First-principles data

IrAuSn4 in P4/mmm, (101) surface, 3.8 Å film by r2SCAN+SOC (remark: doubtful) → near-Fermi-level density of states (DOS, window half-width ≈ 0.2 eV) 0.735 states/eV per atom
Pt2Si3 in P63/mmc, hexagonal, Pb-on-Pt substitution (Pb_Pt), 1 out of 12 by r2SCAN meta-GGA → lattice constant a 3.983 Å, lattice constant c 12.06 Å, avg. dopant–NN distance (8 neighbors) 2.858 Å, change in average atomic volume 4.188 %